{"formula": "SrNa2TeI2", "sg": "P4/nmm, #129", "xc": "r²SCAN+rVV10, without spin-orbit coupling, averaged at 300 K, over all directions", "⟨mh*⟩ [m0]": 0.71}
{"formula": "Ge2SiO6", "sg": "P42/mnm, #136", "xc": "r²SCAN, averaged at 300 K, over all directions", "⟨mh*⟩ [m0]": 1.37}
{"formula": "HgNa2Cl4", "sg": "Fd-3m, #227", "xc": "r²SCAN+rVV10, averaged at 300 K", "⟨mh*⟩ [m0]": 2.43}
{"formula": "GaLiS2", "sg": "P3m1, #156", "xc": "r²SCAN, averaged at 300 K, over all directions", "⟨mh*⟩ [m0]": 1.82}